compound & case & method & remark & initial-state average ICOHP of the back bonds to N left unbroken, for surface Si that gains 1 added F neighbors [eV] & post-modification mean ICOHP of surviving back bonds to N at surface Si bonded to 1 added F [eV] \\
\hline
F/NH-terminated β-Si$_3$N$_4$(0001) (6.0 F/nm², 6.0 NH/nm²) after adsorption of 2.7 HF/nm² & in-plane supercell area: 1.50 nm2 & r2SCAN+rVV10 & a rebuilt layer, which a real surface needn't reach; from a provisional projection & -8.06 & -8.34 \\